Calculated properties

AM05 run on CsRbH2 (Cmmm), neutral vacant rubidium site, biaxially strained by +1.2% in the (110) plane, supercell of 32 atoms, pure-element chemical potentials finished: formation energy = 1.86 eV
MS-B86bl run on (100)-oriented ZrGa2Al surface (I-4m2), film 5.8 angstroms in thickness (remark: doubtful: it includes the strain energy of another functional's geometry) finished: surface energy = 1.68 J/m2
PBEsol run on (110)-oriented Ti5Rh4Pd surface (P4/mmm), film 8.2 angstroms in thickness finished: theoretical band gap = 0.00 eV
PET-OMat-S (machine-learned potential) run on ScIn2S4 (Imma), gallium at the indium position (4-fold site), 1 of 8 replaced finished: substitution energy = 0.01 eV
PET-OMat-S (machine-learned potential) run on Nb2Cr3C2 (C2/m) finished: volume = 11.1 Å³/atom
mBEEF run on TaIr2Cu (I4/mmm) (remark: doubtful: it includes the strain energy of another functional's geometry) finished: formation energy = -0.43 eV/atom
r2SCAN run on La2ScZn3Ga4 (C222), tin at the zinc position (4-fold site), 1 of 9 replaced finished: density of states within about 0.4 eV of the Fermi level = 0.384 states/eV per atom
HSE06 run on (10-10)-oriented Sr2Au3Ga6 surface (P-62m), film 6.8 angstroms in thickness finished: theoretical band gap = 0.00 eV
LDA run on D019 MoIr3 finished: density of states within about 0.4 eV of the Fermi level = 0.629 states/eV per atom
PBEsol run on CsAgCl3 (I4/mmm), potassium at the cesium position, 1 of 6 replaced finished: substitution energy = 0.36 eV
HSE06 run on Y2HfN3 (P-3m1), neutral yttrium-on-hafnium antisite defect, cell size N_atoms = 24 finished: density of states within about 0.4 eV of the Fermi level = 0.129 states/eV per atom
HSE06 run on Sn2Ge4SeTe5 (Pm) finished: theoretical widest gap near the Fermi level = 0.342 eV, theoretical gap between filled and empty levels = 0.342 eV
HISS run on (010)-oriented CsTlCu2Cl4 surface (I222), film 4.0 angstroms in thickness finished: theoretical band gap = 5.18 eV
WC run on Y4Zn3Sn (R-3m), (10-10) surface, 5.8 Å film finished: density of states within about 0.2 eV of the Fermi level = 1.062 states/eV per atom
PBEsol+D3(BJ) run on AgSb2Te4 (R-3m), 2D sheet, 1L (remark: doubtful: it includes the strain energy of another functional's geometry) finished: formation energy = 0.04 eV/atom
HSE06 run on BaFeO3 (Pm-3m), cobalt at the iron position, 25% Co doping finished: net spin moment of the cell = 11 μB, largest spin moment on one atom = 3.498 μB
HSE06 run on AuCuAl (Ama2), neutral vacant copper site, cell size N_atoms = 36 finished: density of states within about 0.4 eV of the Fermi level = 0.221 states/eV per atom
SevenNet-0+D3(BJ) (machine-learned potential) run on Bi3InSb2Te9 (Cm), 2D sheet, 2 ML finished: cleavage energy = 0.44 J/m2
r²SCAN+SOC run on Ti3In (Pm-3n), neutral vacant titanium site, 32-atom simulation cell, In-rich chemical potentials finished: formation energy = 1.82 eV
r2SCAN run on Nb2Cr3Al (R-3m), Sn substituting for Al, 1 in 4 finished: substitution energy = 1.22 eV
HSE06 run on Pd3AgS4 (P4_2/m), nitrogen at the sulfur position, 1 of 16 replaced (remark: doubtful: it includes the strain energy of another functional's geometry) finished: substitution energy = 3.71 eV
PBEsol+DMFT run on Rb3MnH5 (I4/mcm) (remark: not the ground state) finished: largest lasting moment of a d shell in the paramagnet = 4.718 μB, largest instantaneous moment of a d shell = 4.749 μB
PBEsol run on Zr5Zn4Ga (P4/mmm), (110) surface, 4.4 Å film finished: mean distance to the nearest neighbour = 2.738 Å, distance between the film's outermost nuclei = 2.512 Å, shortest distance between two atoms = 2.701 Å
HISS run on (110)-oriented TiTaMo2 surface (P4mm), film 4.4 angstroms in thickness finished: work function = 4.62 eV